[r2SCAN+rVV10] adsorbate-free β-Ga2O3(010), surface Ga atom (bonded to 5 O; 1.7 Å below the adsorbate-free surface's top heavy atom) beside reacted HCl (split into Cl (on Ga) and H (on O)), coverage 0.73 × 10¹⁴ cm⁻² (remark: the surface is metastable, as it has a lower form; other products may be lower): shortest Ga-O bond distance = 1.86 Å, distance from Ga to its farthest bonded O neighbor = 2.10 Å